Simulation summary

an independent-particle absorption spectrum (r2SCAN+rVV10, shifted to HSE06's gap) gives NaZnP in P4/nmm a limiting solar efficiency of a film 100 nm thick of 6.2 %, a birefringence at 589 nm of 0.228, a refractive index at 589 nm of 3.10 and a calculated height of the onset of absorption above the band gap of 0.54 eV.
G0W0 from r2SCAN predicts that NaNb<sub>2</sub>O<sub>4</sub>Br<sub>3</sub> in Cmm2 (start: r²SCAN) has a least direct gap by G0W0 from r2SCAN of 3.10 eV and an excess of the least direct gap over the band gap by G0W0 from r2SCAN of 0.05 eV.
r²SCAN predicts that LiPd<sub>4</sub>Al<sub>3</sub> in Im-3m has a formation energy of -0.86 eV/atom.
PBE, from the Fermi surface predicts that Zr<sub>2</sub>BTe in P6<sub>3</sub>/mmc has a mean plasma frequency of 3.76 eV.